First-principles data

ωB97M-V/SMD//B3LYP-D4 gives the breaking of the Si–O bond by an aqueous H2F3⁻ ion in a Si(NH2)(OH)2-OSiH3 cluster representing silicon oxynitride (extra explicit waters: 3, etchant: 1 M, mechanism: associative) (remark: this method missed its lab check) an electronic energy of the third intermediate (an adduct) with respect to the isolated reactants of -112.7 kJ/mol, a ΔEel(separated reactants → TS4, Si–O scission) of -102.8 kJ/mol and a ΔE_elec of the product complex vs. separated reactants of -134.9 kJ/mol.